Ag<sub>2</sub>Ga<sub>4</sub>Al<sub>3</sub> [C2/m] by r2SCAN → interband ε2 (0.5 eV) 131, interband ε2 (0.75 eV) 83, interband ε2 (1 eV) 65, interband ε2 (1.25 eV) 52, interband ε2 (1.5 eV) 42, interband ε2 (2 eV) 30
perovskite SrSnO<sub>3</sub> [Pnma] by r2SCAN → mean electron effective mass 0.37 electron masses
K2EuBr4 [Pbam] by r²SCAN+U → mean spins with what they induce (Eu) 6.97 μB
Au<sub>6</sub>InSn [I4/mmm] by r2SCAN → volume 19 Å³ per atom
Ag<sub>3</sub>AuIn<sub>3</sub>O<sub>8</sub> [P-1] by r2SCAN → electron density of states mass 4.7 m_e, effective density of conduction states at 300 K 2.6e+20 per cm³, distance to the next conduction band of its spin 0.71 eV, hole mass 1.1 m_e, hole density of states mass 1.3 m_e, effective density of valence states at 300 K 3.8e+19 per cm³
BaSrIrO4 [I4mm] by r2SCAN → Curie Weiss temperature 342 K
Ca<sub>2</sub>Ag<sub>4</sub>InSn<sub>3</sub> [P-4m2] by r2SCAN → interband ε2 (3 eV) 12, interband ε2 (5 eV) 5.3
SrAgZnF<sub>6</sub> [C2/c] by r2SCAN → elastic constant (C46) -7.3 GPa
Ba<sub>2</sub>Pt<sub>4</sub>CuGe<sub>3</sub> [P-4m2] by r2SCAN → colour CIELAB (L*) 75, colour CIELAB (a*) -4, colour CIELAB (b*) 7, colour CIELAB (C*) 8
Rb<sub>3</sub>LuSi<sub>2</sub>O<sub>7</sub> [P6<sub>3</sub>/mmc] by r2SCAN → distance to the next valence band 0.00 eV
CaZn<sub>11</sub> [I4<sub>1</sub>/amd] by r2SCAN → resistivity times mean free path along worst axis 26.8 ×10⁻¹⁶ Ω m²
Ag3CuS2 [I41/amd] by r2SCAN → quadrupole coupling size (S) 6.70 MHz, highest NQR line (S) 3.55 MHz